DFT results

[RPBE] Cl on a Cu site at the metastable structure of the coincident-site interface of θ-CuAl2(001) (Al termination) with WC-type TaN(0001) (N termination), one solute atom per 1.08 nm², matched at 3:15 surface cells, rotated by 15°, TaN strained by 0.1% and -3.7% (remark: not checked against measurements; an idealized interface, with no sites tried inside the TaN; the clean interface may be only metastable; a lower structure may exist; the solute relaxes over 1 Å off that site): segregation energy from its most stable form, off the lattice sites beside an empty Cu site, in bulk CuAl2 (negative if bound) (most stable site) = -2.36 eV